First-principles data

With hybrid DFT (HSE06), we obtain for Ga on Al's site near the interface of amorphous Al2O3 on amorphous In3GaZn2O8 (1.2 Å into the amorphous Al2O3 from interface 2, at a site bonded to 4 O) (remark: one site in one model) a net spin polarization N↑ − N↓ in charge state 0 of 0.00 Bohr magnetons, a d_min of the Ga atom (bond to O, q = 0) of 1.813 Å and an IAO partial charge on Ga (charge state 0) of 1.13 e.

With hybrid DFT (HSE06), we obtain for an O vacancy with added H near the interface of HfO2 on Ge(001) (0.4 Å into the amorphous HfO2 from interface 1, the upper (001) face of Ge against HfO2) (remark: one site in one model; the passivant doesn't stay bonded at the defect) a net spin polarization N↑ − N↓ in charge state -1 of 0.00 Bohr magnetons, a d_min of the H atom (bond to O, q = -1) of 0.966 Å and an IAO partial charge on H (charge state -1) of 0.39 e.

With hybrid DFT (HSE06), we obtain for Ge on Si's site near the interface of pseudomorphic Si0.5Ge0.5 on Si(001) (0.7 Å into the Si from interface 1, at a site bonded to 1 Ge + 3 Si) (remark: one site in one model) a net spin polarization N↑ − N↓ in charge state 0 of 0.00 Bohr magnetons, a d_min of the Ge atom (bond to Si, q = 0) of 2.381 Å and an IAO partial charge on Ge (charge state 0) of -0.07 e.

Calculations on a vacant oxygen site near the boundary between the Al2O3 overlayer and indium-terminated InAs(001) (4.5 Å into the amorphous Al2O3 from interface 2, the lower cation-terminated (001) face of InAs against Al2O3, at a site bonded to 3 Al) with hybrid DFT (HSE06) (remark: one site in one model) yield a net spin polarization N↑ − N↓ in charge state +1 of 1 Bohr magnetons, a d_min(Al–Al) across the vacancy, q = +1 of 3.08 Å and a largest Hirshfeld atomic magnetic moment, on Al, in charge state +1 of 0.33 Bohr magnetons.

With hybrid DFT (HSE06), we obtain for an In vacancy near the interface of pseudomorphic In0.5Ga0.5As on InP(001) (0.8 Å into the InP from interface 1, at a site bonded to 2 As + 2 P) (remark: one site in one model; the defect moves or rebonds away from this site) a net spin polarization N↑ − N↓ in charge state +2 of 1 Bohr magnetons, a shortest interatomic distance across the vacant site, P-As, for charge state q = +2 of 2.38 Å and a largest Hirshfeld atomic magnetic moment, on In, in charge state +2 of 0.29 Bohr magnetons.

Calculations on In substituting for Al near the a-Al2O3/a-InGaZn4O7 interface (1.7 Å into the amorphous Al2O3 from interface 2, at a site bonded to 5 O) with hybrid DFT (HSE06) (remark: one site in one model) yield a net spin polarization N↑ − N↓ in charge state 0 of 0.00 Bohr magnetons, a d_min of the In atom (bond to O, q = 0) of 2.025 Å and an IAO partial charge on In (charge state 0) of 1.22 e.

With hybrid DFT (HSE06), we obtain for a Si dangling bond (backed by one Ge, one O and one Si) with Sb in place of the Si near the interface of HfO2/SiO2 on Si0.5Ge0.5(001) strained to Si (0.6 Å into the Si0.5Ge0.5 from interface 1, the upper (001) face of Si0.5Ge0.5 against SiO2) (remark: one site in one model) a net spin polarization N↑ − N↓ in charge state -1 of 1 Bohr magnetons, a d_min of the Sb atom (bond to Si, q = -1) of 2.551 Å, an IAO partial charge on Sb (charge state -1) of 0.18 e and a largest Hirshfeld atomic magnetic moment, on Sb, in charge state -1 of 0.61 Bohr magnetons.

With hybrid DFT (HSE06), we obtain for Ga substituting for Hf near the a-HfO2/a-InGa3Zn2O8 interface (1.9 Å into the amorphous HfO2 from interface 1, at a site bonded to 6 O) (remark: one site in one model) a net spin polarization N↑ − N↓ in charge state 0 of 1 Bohr magnetons, a d_min of the Ga atom (bond to O, q = 0) of 1.900 Å, an IAO partial charge on Ga (charge state 0) of 1.02 e and a largest Hirshfeld atomic magnetic moment, on O, in charge state 0 of 0.46 Bohr magnetons.

With hybrid DFT (HSE06), we obtain for interstitial O near the interface of SiO2 on the polar faces of 4H-SiC (3.1 Å into the amorphous SiO2 from interface 1, the Si face, (0001), of 4H-SiC against SiO2, bonded to 1 O + 1 Si at charge 0, bonded to 2 Si at charge -2) (remark: one site in one model) a net spin polarization N↑ − N↓ in charge state -1 of 1 Bohr magnetons, a d_min of the O atom (bond to Si, q = -1) of 1.778 Å, an IAO partial charge on O (charge state -1) of -0.68 e and a largest Hirshfeld atomic magnetic moment, on O, in charge state -1 of 0.54 Bohr magnetons.

Calculations on 2 added H at a regular Ge-Ge bond near the GeO2/Ge(001) interface (1.1 Å into the Ge from interface 1) with hybrid DFT (HSE06) (remark: one site in one model; the passivant doesn't stay bonded at the defect; its depth differs with its charge) yield a net spin polarization N↑ − N↓ in charge state +1 of 1 Bohr magnetons and a largest Hirshfeld atomic magnetic moment, on Ge, in charge state +1 of 0.23 Bohr magnetons.

Calculations on a neighbouring Co_W + O_Se defect pair in a free-standing 2H-WSe2 monolayer with hybrid DFT (HSE06) (remark: such sites, shapes and spins missed their lab check) yield a total magnetic moment (spin only) in charge state +1 of 2 Bohr magnetons, a nearest-neighbour Co–O distance in charge state +1 of 2.25 Å, a Bader charge on Co (q = +1) of 0.83 e, a nearest-neighbour O–W distance in charge state +1 of 1.99 Å, a Bader charge on O (q = +1) of -1.14 e and a total magnetic moment (spin only) in charge state 0 of 3 Bohr magnetons.

With hybrid DFT (HSE06), we obtain for interstitial hydrogen near the interfaces of SiO2 with the two polar faces of Al0.25Ga0.75N (2.6 Å into the Al0.25Ga0.75N from interface 2, the N face, (000-1), of Al0.25Ga0.75N against SiO2, bonded to 1 N at charge +1, bonded to 3 Al at charge -1) (remark: one site in one model; its depth differs with its charge) a net spin polarization N↑ − N↓ in charge state -1 of 0.00 Bohr magnetons, a d_min of the H atom (bond to Al, q = -1) of 1.755 Å and an IAO partial charge on H (charge state -1) of -0.30 e.